DFT results

DFT (PBEsol) predicts that Mg4Sn2SiGeN8 (P1, triclinic) has an energy of mixing from Mg2SnSiN4 and Mg2SnGeN4 in the Pc structure of 0.812 meV/atom.